DFT results

- gas-phase reaction TiCp(NMe2)3 + SiH4 → TiCpH(NMe2)2 + SiH3(NMe2): ωB97M(2)//PBE0-D3(BJ) (remark: not checked against measurements) reaction enthalpy at 298 K 37.9 kJ/mol
- gas-phase reaction ZnCl2 + NH3 → ZnCl(NH2) + HCl: r2SCAN-D4//PBE0-D3(BJ) (remark: not checked against measurements) reaction enthalpy at 298 K 101.6 kJ/mol